DFT results

We ran optB88-vdW//rev-vdW-DF2 on an adlayer of atomic F on Co/Si-terminated CoSi(100) (1.17 nm² cell) (remark: not checked against measurements; the surface itself rearranges; at best metastable in rev-vdW-DF2) and found that its E_form per adsorbate (mean, 7.7 nm⁻², F2(g) reference) is -3.58 eV.

We ran rev-vdW-DF2 on an adlayer of atomic C on Ni(111) (0.85 nm² cell) (remark: not checked against measurements; the surface itself rearranges; at best metastable in rev-vdW-DF2; may be far too high, as forms that rebuild the surface were set aside) and found that its E_f per adsorbate at 11.8 nm⁻² (average, referenced to CH4(g) and H2(g)) is 1.68 eV.

When OH adlayer on the Hf/N-terminated HfN(100) surface (slab area 1.03 × 10⁻¹⁴ cm² per cell) is calculated with RPBE//rev-vdW-DF2 (remark: not checked against measurements; the surface itself rearranges; lies above a mixture of thinner and denser layers in rev-vdW-DF2; the program warned about an electronic state), the E_f per adsorbate at 10.7 nm⁻² (average, referenced to H2O(g) and H2(g)) is -1.36 eV.

When SiH adsorbed on Mo(111) (slab area 1.2 × 10⁻¹⁴ cm² per cell) is calculated with RPBE//rev-vdW-DF2, the E_f per adsorbate at 0.8 nm⁻² (average, referenced to SiH4(g) and H2(g)) is -1.69 eV, the E_f per adsorbate at 5.8 nm⁻² (average, referenced to SiH4(g) and H2(g)) is -1.94 eV, the E_f per adsorbate at 9.2 nm⁻² (average, referenced to SiH4(g) and H2(g)) is -1.49 eV, the E_f per adsorbate at 10.0 nm⁻² (average, referenced to SiH4(g) and H2(g)) is -1.43 eV, the E_f per adsorbate at 10.8 nm⁻² (average, referenced to SiH4(g) and H2(g)) is -1.32 eV and the E_f per adsorbate at 11.6 nm⁻² (average, referenced to SiH4(g) and H2(g)) is -1.20 eV.

When an adsorbed layer of CH3C on Al-terminated Al3Ta(110) (slab area 1.4 × 10⁻¹⁴ cm² per cell) is calculated with optB88-vdW//rev-vdW-DF2 (remark: not checked against measurements; lies above a mixture of thinner and denser layers in rev-vdW-DF2), the E_f per adsorbate at 5.0 nm⁻² (average, referenced to CH4(g) and H2(g)) is 2.14 eV.

When the CHC* adlayer on ε-TaN(10-11) (N termination) (slab area 1.12 × 10⁻¹⁴ cm² per cell) is calculated with rev-vdW-DF2 (remark: not checked against measurements), the E_f per adsorbate at 0.9 nm⁻² (average, referenced to CH4(g) and H2(g)) is 1.87 eV, the E_f per adsorbate at 2.7 nm⁻² (average, referenced to CH4(g) and H2(g)) is 1.97 eV, the E_f per adsorbate at 3.6 nm⁻² (average, referenced to CH4(g) and H2(g)) is 1.96 eV, the E_f per adsorbate at 4.5 nm⁻² (average, referenced to CH4(g) and H2(g)) is 2.37 eV, the E_f per adsorbate at 5.4 nm⁻² (average, referenced to CH4(g) and H2(g)) is 2.65 eV and the E_f per adsorbate at 6.3 nm⁻² (average, referenced to CH4(g) and H2(g)) is 2.90 eV.

We ran RPBE//rev-vdW-DF2 on an adlayer of Cp on Ni/Si-terminated NiSi(111) (1.54 nm² cell) (remark: not checked against measurements) and found that its E_f per adsorbate at 0.6 nm⁻² (average, referenced to CH4(g) and H2(g)) is 5.89 eV, its E_f per adsorbate at 1.3 nm⁻² (average, referenced to CH4(g) and H2(g)) is 5.98 eV, its E_f per adsorbate at 1.9 nm⁻² (average, referenced to CH4(g) and H2(g)) is 6.02 eV and its E_f per adsorbate at 2.6 nm⁻² (average, referenced to CH4(g) and H2(g)) is 6.06 eV.

We ran r²SCAN+rVV10//rev-vdW-DF2 on Si-terminated C54-TiSi2(111) with an adlayer of CH (slab area 1.36 × 10⁻¹⁴ cm² per cell) (remark: not checked against measurements; may be too high, as it was run without spin) and found that its E_f per adsorbate at 0.7 nm⁻² (average, referenced to CH4(g) and H2(g)) is 1.23 eV, its E_f per adsorbate at 2.2 nm⁻² (average, referenced to CH4(g) and H2(g)) is 1.16 eV and its E_f per adsorbate at 4.4 nm⁻² (average, referenced to CH4(g) and H2(g)) is 1.13 eV.

When an adlayer of atomic Si on Si-terminated HfSi(210) (axes b < c < a) (slab area 1.07 × 10⁻¹⁴ cm² per cell) is calculated with RPBE//rev-vdW-DF2 (remark: not checked against measurements), the E_f per adsorbate at 0.9 nm⁻² (average, referenced to SiH4(g) and H2(g)) is 0.17 eV, the E_f per adsorbate at 15.0 nm⁻² (average, referenced to SiH4(g) and H2(g)) is -0.03 eV, the E_f per adsorbate at 16.8 nm⁻² (average, referenced to SiH4(g) and H2(g)) is 0.10 eV and the E_f per adsorbate at 18.7 nm⁻² (average, referenced to SiH4(g) and H2(g)) is 0.20 eV.

When P adlayer on the Si-terminated t-MoSi2(112) surface (slab area 1.24 × 10⁻¹⁴ cm² per cell) is calculated with rev-vdW-DF2 (remark: not checked against measurements; the surface itself rearranges; lies above a mixture of thinner and denser layers in rev-vdW-DF2; may be far too high, as forms that rebuild the surface were set aside), the E_f per adsorbate at 12.1 nm⁻² (average, referenced to PH3(g) and H2(g)) is -0.43 eV.

When adsorbed atomic silicon on Si-terminated NiSi2(111) (slab area 1.15 × 10⁻¹⁴ cm² per cell) is calculated with optB88-vdW//rev-vdW-DF2 (remark: not checked against measurements; at best metastable in rev-vdW-DF2), the E_f per adsorbate at 16.5 nm⁻² (average, referenced to SiH4(g) and H2(g)) is 0.19 eV.

When an adlayer of IrCp on Al/Ir-terminated IrAl(110) (slab area 1.79 × 10⁻¹⁴ cm² per cell) is calculated with r²SCAN+rVV10//rev-vdW-DF2 (remark: not checked against measurements), the integral formation energy per adsorbate at 0.6 nm⁻², Ir(s)/CH4(g)/H2(g) references is 5.90 eV, the integral formation energy per adsorbate at 1.1 nm⁻², Ir(s)/CH4(g)/H2(g) references is 6.01 eV, the integral formation energy per adsorbate at 1.7 nm⁻², Ir(s)/CH4(g)/H2(g) references is 6.05 eV, the integral formation energy per adsorbate at 2.2 nm⁻², Ir(s)/CH4(g)/H2(g) references is 6.09 eV, the integral formation energy per adsorbate at 2.8 nm⁻², Ir(s)/CH4(g)/H2(g) references is 6.11 eV and the integral formation energy per adsorbate at 3.4 nm⁻², Ir(s)/CH4(g)/H2(g) references is 6.17 eV.